First-principles data

compound; space group; case; theory; remark; net magnetic moment [μB per atom]
Sc3V3Tl2C2; P-4m2, tetragonal; -; DFT-PBEsol; -; 0.3
rock-salt CrN; Fm-3m; -; DFT-PBEsol; not the ground state; 0.9
YRu3SnSi; P-6m2, hexagonal; +3.6% biaxial strain in the (0001) plane; RPBE; -; 0.1
AgCuCr2Se4; Cm; +1% biaxial strain in the (001) plane; DFT (LDA); -; 0.7
Co2Pt3PdSi3; Amm2, orthorhombic; -; DFT-PBEsol; -; 0.2
MnFeTi2O6; R3, rhombohedral; -; vdW-DF2; not the ground state; 0.9
Mn2Ir2SnSi; Pmn21, orthorhombic; +2% biaxial strain in the (001) plane, other dimensions held; DFT-PBE; -; 1.3
CaMnF4; I4/mcm, tetragonal; -; DFT-r2SCAN; -; 0.0
VSeTe; P-6m2; -3.6% biaxial strain in the (0001) plane; rev-vdW-DF2; -; 0.3
SrFe2ZrO6; P4/mmm; at 16 GPa; DFT-r2SCAN; -; 0.2
Co5PdO8; R-3m; -; DFT-r2SCAN; -; 0.2
Tl2VCS; P-6m2; -; HSEsol; -; 0.2
Zr2FeB2; P4/mbm, tetragonal; +3.6% shear strain between [001] and [100]; MS2; -; 0.0
Sn2V2Te5; P-3m1; on the lattice of Ge2V2Te5; rVV10; -; 0.5
Mn2PtNi5; P4/mmm, tetragonal; -; DFT-PBE; -; 1.2
Sr2La2V4O11; P1, triclinic; -; DFT-r2SCAN; -; 0.0
Sr3Ti2CrO9; Cmmm, orthorhombic; -; DFT-r2SCAN; -; 0.1
Sr2MnReSb4; I-4m2; -; DFT-PBE; -; 0.3
SrBaRu2O6; I-42m, tetragonal; -; DFT (LDA); -; 0.3
PdNi; P-3m1; -; DFT-PBE; -; 0.5
HfCoNiSi2; I-4m2, tetragonal; +0.5% uniaxial strain along [110]; DFT-PBEsol; -; 0.1
Ba2TiFeO6; P4/mmm, tetragonal; on the lattice of Sr2TiFeO6; DFT-PBEsol; -; 0.3
Na3Gd3WSi4; P3m1; -; PBE+U; -; 1.3
tolbachite (CuCl2); -; +4.5% shear strain between [100] and [010]; rev-vdW-DF2; -; 0.0